Simulation summary

amorphous HfO2 with 6.7 OH per nm², (cyclopentadienyl)trimethoxohafnium adsorbed on a full inhibitor layer of aniline (bound by aniline + OH* → C6H6N* + H2O; 4.2 per nm²), less one molecule per cell,, 1.19 nm² cell by ωB97M-V//r²SCAN+rVV10 (remark: not checked against measurements; it binds more strongly between the inhibitors; one patch of a glass that a learned potential made) → energy of molecular adsorption, with negative values meaning bound -1.13 eV
bare TiN(100), reaction [C6H6N]* + Ru(EtCp)(NC4H4) → EtCp* + [C6H6N]Ru(NC4H4) (Ru(EtCp)(NC4H4) = (ethylcyclopentadienyl)(pyrrolyl)ruthenium) at a full inhibitor layer of aniline (bound by aniline → C6H6N* + ½ H2; 4.5 per nm²), 1.78 nm² cell by optB88-vdW//r²SCAN+rVV10 (remark: not checked against measurements; from a constrained structure, not a true saddle) → transition-state energy referenced to the reactants at infinite separation 5.94 eV